formula & space group & case & theory & remark & result \\
\hline
PtSnTe & Pca2$_{1}$ & - & r2SCAN meta-GGA & - & volume 23.4 Å³/atom \\
Cs$_{8}$Hg$_{7}$TiH$_{8}$F$_{48}$ & Cm & - & HSE06 hybrid DFT & - & calculated band gap 1.81 eV \\
hafnium germanate & I4$_{1}$/a & - & DD-RSH-CAM with spin-orbit coupling & - & calculated band gap 7.44 eV \\
In$_{2}$Ta$_{2}$NbS$_{6}$ & R32 & - & r2SCAN+rVV10 & - & volume 21.5 Å³/atom \\
Ti$_{3}$GaC$_{2}$ & P6$_{3}$/mmc & - & DFT (PBEsol) & - & net magnetic moment 0.00 μB/atom \\
Pd15PtSn4 & P4/mmm & - & r2SCAN meta-GGA & - & net magnetic moment 0.00 μB/atom \\
Mg2Ga2SeS4 & P-3m1 & (0001) surface & r2SCAN+rVV10 & - & ionization energy 5.08 eV \\
Sc$_{5}$Ir$_{3}$(10-10) & P6$_{3}$/mcm & - & r2SCAN meta-GGA & - & surface energy 1.45 J/m2 \\
InAsO3 & Pnma & - & r2SCAN meta-GGA & - & bulk modulus 125 GPa \\
CdAlSbTe & Pmn21 & - & HSE06 hybrid DFT & - & net magnetic moment 0.00 μB/atom \\
CuPt$_{15}$Se$_{16}$ & Fmmm & - & r2SCAN meta-GGA & - & volume 21.6 Å³/atom \\
Cu2CdSiSe4 & Pmn21 & - & HSE06 hybrid DFT & - & calculated least direct gap 1.62 eV; calculated band gap with spin-orbit coupling 1.57 eV \\
V$_{6}$MoMn & P4/mmm & - & r2SCAN meta-GGA & - & density 7.12 g/cm³; energy above competing phases 45 meV/atom; cohesive energy 4.67 eV/atom; states at Fermi level 1.11 per eV per atom \\
Ca$_{6}$Si$_{2}$O & P2$_{1}$/c & - & r2SCAN+rVV10 & - & elongation of the equilibrium shape 1; flatness of the equilibrium shape 1.021; share of the equilibrium shape on its main form of face 33 %; mean surface energy of the equilibrium shape 0.74 J/m²; formation energy of a 5 nm particle -0.898 eV per atom; sphericity of the equilibrium shape 0.91 \\
ScOsB$_{2}$(100) & Pnma & - & r2SCAN meta-GGA & - & work function 3.18 eV \\
AgCd$_{15}$Be$_{8}$O$_{24}$(13-1) & P1 & - & r2SCAN meta-GGA & may be polar & surface energy 0.92 J/m2 \\